Simulation summary

r²SCAN gives DyWO4Cl (C2/m) (remark: 4f levels left out) a formation energy relative to the convex hull of 0.0 meV atom⁻¹, a theoretical density of 6.11 g cm⁻³ and an energy of formation including the spin-orbit interaction of -2.836 eV per atom.
r²SCAN predicts that Ni6Zn2CN (P4/mmm) has a C_abs/V of a small sphere in water (400–700 nm) of 20 μm²/μm³ and a C_abs/V of a small sphere in water (700–1350 nm) of 8.9 μm²/μm³.
r²SCAN predicts that MnPd₈Cu₂ (C2/m) (remark: metallic, and in good metals electrons carry most of the heat) has a Pugh's ductility index (B/G) of 3.10, a longitudinal sound velocity of 4.75 km s⁻¹, a transverse speed of sound of 2.26 km s⁻¹, a mean sound speed of 2.54 km s⁻¹, a characteristic Debye temperature Θ of 311 K and a minimal lattice thermal conductivity (k_min) of 0.87 W/(m·K).
r2SCAN+rVV10 predicts that KTl₂AsCl₆ (R3̄) has an average QTAIM atomic volume of K of 20.7 Å3, an average QTAIM atomic volume of Tl of 34.2 Å3, an average QTAIM atomic volume of As of 13.7 Å3 and an average QTAIM atomic volume of Cl of 31.8 Å3.
r²SCAN predicts that BaYPt₂Zn₂ (P3̄m1) has a ρλ product along the least favorable axis of 30.6 ×10⁻¹⁶ Ω m².
r²SCAN gives YPd₃Ge₂ (C2/m) an Y 4d orbital occupancy per atom of 2.0, an EF-referenced center of mass of the occupied Y 4d partial DOS of -2.63 eV, a Pd 4d orbital occupancy per atom of 9.3, an EF-referenced center of mass of the occupied Pd 4d partial DOS of -3.56 eV, a Ge 4s orbital occupancy per atom of 1.4 and an EF-referenced center of mass of the occupied Ge 4s partial DOS of -9.21 eV.
r²SCAN predicts that La₃CuO₆ (P2/m) has a linear pressure coefficient of Eg of 13.0 meV/GPa, a calculated volumetric deformation potential of the energy gap of -1.64 eV, a calculated slope of the minimum direct gap vs. ln(V/V0) of -1.75 eV and a B of 126 GPa.
r²SCAN predicts that ZrPdPtZn (F4̄3m) has an imaginary part of the interband dielectric function at 0.5 eV of 94, an imaginary part of the interband dielectric function at 0.75 eV of 104, an imaginary part of the interband dielectric function at 1 eV of 32, an imaginary part of the interband dielectric function at 1.25 eV of 11, an imaginary part of the interband dielectric function at 1.5 eV of 6.4 and an imaginary part of the interband dielectric function at 2 eV of 7.9.
r²SCAN gives MgPd₂Pt₄ (C2/m) an average volume per atom of 15.2 A^3/atom.
r²SCAN gives LaMgZn₄ (P6/mmm) a C_abs/V of a small sphere in water (400–700 nm) of 15 μm²/μm³ and a C_abs/V of a small sphere in water (700–1350 nm) of 5.4 μm²/μm³.
r²SCAN gives TaNiRh (P6₃/mmc) a lightness (L*) of 75, an a* value of -1, a b* (CIELAB color) of -5 and a CIE 1976 a,b chroma of 5.
r²SCAN gives Sr₂Ni₅Zn₅ (Pmmm) a C_abs/V of a small sphere in water (400–700 nm) of 23 μm²/μm³ and a C_abs/V of a small sphere in water (700–1350 nm) of 4.7 μm²/μm³.
r2SCAN+U gives Bi₂CoPdO₆ (P2₁/c) an average cobalt spin moment with its induced spin polarisation included of 3 μB.
r2SCAN shifted to the HSE06 gap predicts that NaPrO2 (I41/amd) has a RI (long-wavelength limit) of 1.87, an optical dielectric constant of 3.49, a refractive index at 589 nm of 1.90, an optical birefringence (λ → ∞) of 0.025, a birefringence at a wavelength of 589 nm of 0.027 and an Abbe number of 33.
r²SCAN predicts that PrAg2Ge2 (I4/mmm) has a formation energy per atom of -0.47 eV per atom.
r²SCAN predicts that Y3Pd2Zn3 (P-62m) has an optical dielectric constant (real part, 633 nm) of -6.9 and an imaginary relative permittivity (2nk) at 633 nm of 12.
r²SCAN predicts that YScCu₂ (Amm2) has an average QTAIM atomic volume of Y of 16.8 Å3, an average QTAIM atomic volume of Sc of 13.3 Å3 and an average QTAIM atomic volume of Cu of 24.2 Å3.
r²SCAN predicts that RbAlF4 (P4/mmm) has a ⟨q_Bader⟩(Rb) of 0.92 e, a ⟨q_Bader⟩(Al) of 2.65 e and a ⟨q_Bader⟩(F) of -0.89 e.
r²SCAN gives KP3O8 (P-3) an average volume per atom of 12.4 A^3/atom.
r²SCAN predicts that BaSn5 (Immm) has a width of the hyperbolic frequency range of 0.00 eV and an average imaginary part of the interband relative permittivity (800–2500 nm) of 49.
HSE06 predicts that CaIr₂Ge₂ (P4/nmm) has a calculated electronic band gap of 0.00 eV.
r²SCAN predicts that Sc₃Rh₄Ga₈ (Fm3̄m) has an average volume per atom of 15.7 A^3/atom.
r²SCAN gives LiLuIn₂F₆ (Fm3̄m) an average volume per atom of 15.1 A^3/atom.
r²SCAN predicts that La₂NiPdGe₂ (P6̄m2) has a Ni quadrupolar coupling magnitude of 12.6 MHz, a highest NQR transition frequency for Ni of 6.30 MHz, a palladium electric field gradient (Vzz) of 10.1 ×10²¹ V/m², an asymmetry parameter of the electric field gradient at Pd of 0.00, a Pd quadrupolar coupling magnitude of 161 MHz and a highest NQR transition frequency for Pd of 48.3 MHz.